DFT results

Q: What does derived from AMSET without the carriers' screening of phonons (r2SCAN's bands fitted to HSE06's, with spin-orbit coupling), and from the phonons' Boltzmann equation (r2SCAN) give for LaVN₃ (No. 1)?
A: The ZT_max (n-type, T = 900 K, κph scaled from 300 K) is 0.253.

Task: estimate the r2SCAN result for Sr₃Os₂O₉ (No. 166).
Answer: bulk modulus 125 GPa

Q: What does r2SCAN+rVV10 give for Cd₃MnTe₄ (No. 25)?
A: The minimum optical vibrational frequency is 32 cm⁻¹.

Q: What does HSE06 give for Y₃InO₆ (No. 206) (temperature: 300)?
A: The lattice thermal conductivity along the c axis at room temperature (BTE, HSE06) is 8.72 W/(m K).

Task: estimate the r2SCAN result for Ni₂Sb₃ (No. 194).
Answer: magnetization M 0.0 μB per atom

Q: What does r2SCAN, intrinsic part, bands filled at 300 K give for TaNiOs (P63/mmc)?
A: The unconventional spin Hall conductivity (r²SCAN, spin polarisation along the spin flow) is 109 ħ/e S/cm and the intrinsic spin Hall conductivity calculated with r²SCAN is 40 ħ/e S/cm.

Q: What does HSE06 give for GaSiO₃ (No. 88)?
A: The calculated bandgap is 4.8 eV.

Task: estimate the a thermal average over PBEsol's bands (fitted to HSE06's) result for KMgP (P4/nmm).
Answer: conduction-band conductivity mass m*σ based on HSE06 band energies 0.237 m0